First-principles data

Compound, Symmetry, Case, Method, Remark, Lattice thermal conductivity at 200 K [W/(m K)], Lattice thermal conductivity at 400 K [W/(m K)], Lattice thermal conductivity at 600 K [W/(m K)]
ZnInGaO4, "R3m, No. 160", "vacancy on the O sublattice, ordered model, (1 Ga + 3 In)-coordinated O site, neutral, 1e20 defects/cm³, averaged over directions", r²SCAN + T-matrix and Boltzmann transport, "this method missed its lab check; the real, disordered material conducts heat much less well; a lower structure may have been missed; this charge state may not be the stable one", 27.7, 13.4, 9.04